Simulation summary

Na3SbCo2O6(010) in C2/m, No. 12 (film thickness 4.5 Å) was studied in r²SCAN+rVV10, where its magnetic moment equals 0.5 μB per atom.

A neutral Zn(Sc) center in LaScZn4 in F-43m, No. 216 (relative to the pure elements, supercell of 24 atoms) was studied in DFT (r2SCAN), where its formation enthalpy equals 0.9 eV.

MgLaSc2Pd4(11-20) in R-3m, No. 166 (film thickness 9.1 Å) was studied in DFT (r2SCAN), where its average distance from each atom to its closest neighbor equals 2.716 Å, its extent of the slab's atomic coordinates along the surface normal equals 7.051 Å and its minimum nearest-neighbour distance equals 2.643 Å.

Sc2O(100) in I4_1/amd, No. 141 (film thickness 10.9 Å) was studied in vdW-DF-cx, where its E_vac − E_F equals 1.7 eV.

Within DFT-PBEsol, the (100) surface of CsRbH2Cl4 in I422 (10.7 Å film) is found to have a surface energy of 0.1 J m⁻².

TiTa2Nb2(100) in C2/m, No. 12 (film thickness 20.0 Å) was studied in DFT (LDA) (remark: doubtful: it includes the strain energy of another functional's geometry), where its surface energy equals 3.1 J m⁻².

Pb4SnS4Se in Cm, No. 8 was studied in DFT-PBEsol, where its volume equals 26 Å³/atom.

Sc substituting for Lu in LuCo3B2 in P6/mmm (1 in 6) was studied in r²SCAN+SOC, where its DOS near E_F (about ±0.4 eV) equals 0.559 states/eV per atom.